Calculated properties

Ir (Fm-3m), isolated 0.68 nm thick (110) slab, slab of 5 atomic layers, ordered F adlayer (9.5 atoms/nm²) on the top surface, 300 K, transport along [001]
functional: r2SCAN
remark: not checked against measurements; magnetic here, unlike the bulk, perhaps spuriously; functionals differ widely on its moments
conductance per unit width in the ballistic limit (Fermi energy shifted by -0.2 eV): 7.97 G₀/nm
conductance per unit width in the ballistic limit (Fermi energy shifted by -0.1 eV): 7.93 G₀/nm
conductance per unit width in the ballistic limit (Fermi energy shifted by +0.1 eV): 8.16 G₀/nm
conductance per unit width in the ballistic limit (Fermi energy shifted by +0.2 eV): 7.92 G₀/nm

AlRu (Pm-3m), isolated 0.42 nm thick (110) slab, 2 ML, T = 300 K, I ∥ [1-10]
functional: r2SCAN
remark: not checked against measurements
ballistic electrical conductance per unit transverse length: 5.88 G₀/nm
ballistic conductance per unit area: 1.08 ×10¹⁵ S/m²
ballistic conductance per unit area relative to bulk: 0.793
(σ/τ)/(σ/τ)_bulk at equal constant τ: 0.656

TiN (Fm-3m), isolated 1.1 nm thick (111) slab, 9 atomic layers thick, Ti-terminated top and bottom, current in the [1-21] direction at 300 K
functional: PBEsol on rescaled r2SCAN geometries
remark: not checked against measurements
conductance per unit width in the ballistic limit (Fermi energy shifted by -0.2 eV): 7.13 G₀/nm
conductance per unit width in the ballistic limit (Fermi energy shifted by -0.1 eV): 8.37 G₀/nm
conductance per unit width in the ballistic limit (Fermi energy shifted by +0.1 eV): 9.96 G₀/nm
conductance per unit width in the ballistic limit (Fermi energy shifted by +0.2 eV): 10.1 G₀/nm

Mo (Im-3m), isolated 0.63 nm thick (100) slab, 4 ML, T = 300 K, I ∥ [001]
functional: RPBE on rescaled r2SCAN geometries
remark: not checked against measurements; functionals differ widely on its moments
ballistic electrical conductance per unit transverse length: 11.0 G₀/nm
ballistic conductance per unit area: 1.34 ×10¹⁵ S/m²
ballistic conductance per unit area relative to bulk: 1.08
(σ/τ)/(σ/τ)_bulk at equal constant τ: 0.524

CoSi<sub>2</sub> (Fm-3m), isolated 0.75 nm thick (110) slab, slab of 4 atomic layers, ordered N adlayer (5 atoms/nm²) on the top surface, 300 K, transport along [001]
functional: RPBE on rescaled r2SCAN geometries
remark: not checked against measurements
conductance per unit width in the ballistic limit (Fermi energy shifted by -0.2 eV): 4.36 G₀/nm
conductance per unit width in the ballistic limit (Fermi energy shifted by -0.1 eV): 4.96 G₀/nm
conductance per unit width in the ballistic limit (Fermi energy shifted by +0.1 eV): 4.47 G₀/nm
conductance per unit width in the ballistic limit (Fermi energy shifted by +0.2 eV): 4.27 G₀/nm

ScAl<sub>3</sub> (Pm-3m), isolated 0.61 nm thick (100) slab, 3 atomic layers, Al-terminated on both sides, ordered F adlayer of 6 atoms/nm² on the top surface, T = 300 K, transport along [011]
functional: PBEsol on rescaled r2SCAN geometries
remark: not checked against measurements
ballistic electrical conductance per unit transverse length: 5.07 G₀/nm
ballistic conductance per unit area: 0.644 ×10¹⁵ S/m²
ballistic conductance per unit area relative to bulk: 1.12
(σ/τ)/(σ/τ)_bulk at equal constant τ: 0.882
fraction of the adsorbate-free film's ballistic conductance along the same lattice direction: 0.911

CoSi (P2<sub>1</sub>3), isolated 0.66 nm thick (100) slab, 12-atomic-layer slab, both sides Co/Si-terminated and cleaved 0.87 Å above the next Co/Si plane, top side covered by an ordered O overlayer (5.2 atoms nm⁻²), at 300 K, current parallel to the more conductive in-plane <100> axis
functional: r2SCAN
remark: not checked against measurements; magnetic here, unlike the bulk, perhaps spuriously
conductance per unit width in the ballistic limit (Fermi energy shifted by -0.2 eV): 2.70 G₀/nm
conductance per unit width in the ballistic limit (Fermi energy shifted by -0.1 eV): 2.51 G₀/nm
conductance per unit width in the ballistic limit (Fermi energy shifted by +0.1 eV): 2.34 G₀/nm
conductance per unit width in the ballistic limit (Fermi energy shifted by +0.2 eV): 1.60 G₀/nm

NiSi (Pnma), isolated 3.07 nm thick (100) slab, 48 atomic planes, Si termination top and bottom, bulk-truncated d<sub>12</sub>(Si–Ni) = 0.87 Å, 300 K, I ∥ [001]
functional: RPBE on rescaled r2SCAN geometries
remark: not checked against measurements
conductance per unit width in the ballistic limit (Fermi energy shifted by -0.2 eV): 14.7 G₀/nm
conductance per unit width in the ballistic limit (Fermi energy shifted by -0.1 eV): 15.5 G₀/nm
conductance per unit width in the ballistic limit (Fermi energy shifted by +0.1 eV): 16.5 G₀/nm
conductance per unit width in the ballistic limit (Fermi energy shifted by +0.2 eV): 16.9 G₀/nm

AlNi (Pm-3m), isolated 1.82 nm thick (110) slab, 9 ML, T = 300 K, I ∥ [1-10]
functional: RPBE on rescaled r2SCAN geometries
remark: not checked against measurements
ballistic electrical conductance per unit transverse length: 21.3 G₀/nm
ballistic conductance per unit area: 0.891 ×10¹⁵ S/m²
ballistic conductance per unit area relative to bulk: 0.894
(σ/τ)/(σ/τ)_bulk at equal constant τ: 0.809

Os (P6<sub>3</sub>/mmc), isolated 1.1 nm thick (11-20) slab, 8 ML, T = 300 K, I ∥ [0001]
functional: PBEsol + non-self-consistent spin-orbit coupling on rescaled r2SCAN geometries
remark: not checked against measurements; the relaxation wasn't fully converged; functionals differ widely on its moments
ballistic electrical conductance per unit transverse length: 9.24 G₀/nm
ballistic conductance per unit area: 0.655 ×10¹⁵ S/m²
ballistic conductance per unit area relative to bulk: 0.470
(σ/τ)/(σ/τ)_bulk at equal constant τ: 0.163

Cu (Fm-3m), isolated 1.86 nm thick (111) slab, slab of 9 atomic layers, ordered H adlayer (9 atoms/nm²) on the top surface, 300 K, transport along [10-1]
functional: PBEsol on rescaled r2SCAN geometries
remark: not checked against measurements
ballistic electrical conductance per unit transverse length: 19.4 G₀/nm
ballistic conductance per unit area: 0.810 ×10¹⁵ S/m²
ballistic conductance per unit area relative to bulk: 0.684
(σ/τ)/(σ/τ)_bulk at equal constant τ: 0.509
fraction of the adsorbate-free film's ballistic conductance along the same lattice direction: 0.677

Mo<sub>2</sub>N (I4<sub>1</sub>/amd), isolated 0.37 nm thick (101) slab, 6 atomic layers, Mo termination top and bottom, bulk-truncated d<sub>12</sub> = 0.94 Å to the mixed Mo/N layer, 300 K, I ∥ [1-1-1]
functional: PBEsol on rescaled r2SCAN geometries
remark: not checked against measurements
conductance per unit width in the ballistic limit (Fermi energy shifted by -0.2 eV): 5.14 G₀/nm
conductance per unit width in the ballistic limit (Fermi energy shifted by -0.1 eV): 5.55 G₀/nm
conductance per unit width in the ballistic limit (Fermi energy shifted by +0.1 eV): 5.66 G₀/nm
conductance per unit width in the ballistic limit (Fermi energy shifted by +0.2 eV): 4.77 G₀/nm

Rh (Fm-3m), free-standing 1.14 nm thick (100) film, 6 atomic layers, with 6.9 O atoms/nm² adsorbed in an ordered layer on the top face, 300 K, current along [011]
functional: RPBE on rescaled r2SCAN geometries
remark: not checked against measurements
ballistic electrical conductance per unit transverse length: 19.0 G₀/nm
ballistic conductance per unit area: 1.27 ×10¹⁵ S/m²
ballistic conductance per unit area relative to bulk: 0.564
(σ/τ)/(σ/τ)_bulk at equal constant τ: 0.357
fraction of the adsorbate-free film's ballistic conductance along the same lattice direction: 0.708

MoSi<sub>2</sub> (I4/mmm), isolated 1.13 nm thick (110) slab, slab of 5 atomic layers, ordered O adlayer (5.6 atoms/nm²) on the top surface, 300 K, transport along [1-10]
functional: r2SCAN
remark: not checked against measurements
conductance per unit width in the ballistic limit (Fermi energy shifted by -0.2 eV): 2.83 G₀/nm
conductance per unit width in the ballistic limit (Fermi energy shifted by -0.1 eV): 2.57 G₀/nm
conductance per unit width in the ballistic limit (Fermi energy shifted by +0.1 eV): 5.68 G₀/nm
conductance per unit width in the ballistic limit (Fermi energy shifted by +0.2 eV): 5.72 G₀/nm

CoAl (Pm-3m), free-standing 1.22 nm thick (111) film, 15 atomic layers, both faces Al-terminated, 300 K, current along [10-1]
functional: RPBE on rescaled PBEsol geometries
remark: not checked against measurements
conductance per unit width in the ballistic limit (Fermi energy shifted by -0.2 eV): 9.63 G₀/nm
conductance per unit width in the ballistic limit (Fermi energy shifted by -0.1 eV): 10.0 G₀/nm
conductance per unit width in the ballistic limit (Fermi energy shifted by +0.1 eV): 7.39 G₀/nm
conductance per unit width in the ballistic limit (Fermi energy shifted by +0.2 eV): 6.90 G₀/nm

NbAs (I4<sub>1</sub>md), isolated 0.52 nm thick (100) slab, 3 ML, T = 300 K, I ∥ [010]
functional: RPBE on rescaled r2SCAN geometries
remark: not checked against measurements; very sensitive to the Fermi level
conductance per unit width in the ballistic limit (Fermi energy shifted by -0.2 eV): 3.79 G₀/nm
conductance per unit width in the ballistic limit (Fermi energy shifted by -0.1 eV): 3.43 G₀/nm
conductance per unit width in the ballistic limit (Fermi energy shifted by +0.1 eV): 2.40 G₀/nm
conductance per unit width in the ballistic limit (Fermi energy shifted by +0.2 eV): 2.83 G₀/nm